1. ordered K0.5Rb0.5Au (space group Fm-3m, No. 225), -2.4% biaxial strain parallel to (001): DFT (LDA) mean in-plane stress, positive in tension -0.499 GPa
2. K2PtC2 (space group P-3m1, No. 164), +3% biaxial strain parallel to (11-20): DFT-PBEsol mean in-plane stress, positive in tension 5.134 GPa
3. WMoSTe3 (space group Imm2), -2% biaxial strain in the (010) plane: rev-vdW-DF2 mean in-plane stress, positive in tension -3.641 GPa
4. TaCo2 (space group Fd-3m, No. 227), -1% biaxial strain parallel to (111): DFT-PBEsol (remark: doubtful) mean in-plane stress, positive in tension -5.651 GPa
5. Y3ScCu4 (space group Im-3m, No. 229), +3% biaxial strain parallel to (001): DFT-PBEsol mean in-plane stress, positive in tension 3.758 GPa
6. ordered Si0.0625Ge0.9375 (space group P3m1, No. 156), +2% biaxial strain parallel to (0001): DFT-PBEsol mean in-plane stress, positive in tension 2.964 GPa
7. ordered In0.4Ga0.6Sb (space group I-4m2, No. 119), +0.8% biaxial strain parallel to (001): vdW-DF-cx mean in-plane stress, positive in tension 0.488 GPa
8. tetragonal SZO, +2.4% biaxial strain parallel to (001): DFT-PBEsol mean in-plane stress, positive in tension 6.459 GPa
9. Ge2Sb2Se2Te3 (space group Cm), +4.5% biaxial strain in the (001) plane, other dimensions held: DFT (LDA) mean in-plane stress, positive in tension 3.990 GPa
10. SiGe5N8 (space group Pm), -3% biaxial strain in the (010) plane: DFT-PBEsol mean in-plane stress, positive in tension -13.29 GPa
11. Sr2HfTiO6 (space group Fm-3m, No. 225), +2.4% biaxial strain parallel to (001): DFT-PBE mean in-plane stress, positive in tension 7.588 GPa
12. SiO2 (space group P6222), +2% biaxial strain in the (10-10) plane, other dimensions held: DFT-r2SCAN mean in-plane stress, positive in tension 6.382 GPa
13. TiNb3CN3 (space group P4/mmm), -1% biaxial strain in the (001) plane: DFT-r2SCAN mean in-plane stress, positive in tension -7.283 GPa
14. β-germanium nitride (space group P63/m, No. 176), -1% biaxial strain parallel to (0001): DFT-PBE mean in-plane stress, positive in tension -3.995 GPa
15. ordered WSe0.25Te1.75 (space group Pm, No. 6), -3% biaxial strain parallel to (001): PBE+D3(BJ) mean in-plane stress, positive in tension -5.607 GPa
16. ordered W0.5Mo0.5O3 (space group Imma, No. 74), -1.5% biaxial strain parallel to (001): DFT-r2SCAN mean in-plane stress, positive in tension -5.986 GPa
17. ScCu3In2O6 (space group C2/m, No. 12), (001) plane strained biaxially by +1.6%, remaining dimensions unchanged: DFT-PBEsol mean in-plane stress, positive in tension 3.850 GPa
18. AuAg3In (space group R3m), +1.5% biaxial strain in the (0001) plane, other dimensions held: DFT-r2SCAN mean in-plane stress, positive in tension 2.609 GPa
19. BaPbHf2O6 (space group P4/mmm, No. 123), +1.6% biaxial strain parallel to (001): DFT-PBEsol mean in-plane stress, positive in tension 5.790 GPa
20. MoPd2NiGe2 (space group P-4m2, No. 115), (100) plane strained biaxially by -2.4%, remaining dimensions unchanged: DFT-PBEsol mean in-plane stress, positive in tension -10.60 GPa
21. PdAuSn8 (space group C222, No. 21), +0.75% biaxial strain parallel to (001): DFT-PBEsol mean in-plane stress, positive in tension 0.724 GPa
22. Ba2ZrTiO6 (space group Amm2, No. 38), +3% biaxial strain parallel to (001): DFT-PBEsol mean in-plane stress, positive in tension 8.301 GPa
23. CdZn2O3 (space group Cmc21, No. 36), (001) plane strained biaxially by +2%, remaining dimensions unchanged: DFT-PBE mean in-plane stress, positive in tension 4.736 GPa
24. RuPt4 (space group I4/mmm, No. 139), +1.5% biaxial strain parallel to (001): DFT-PBE mean in-plane stress, positive in tension 4.638 GPa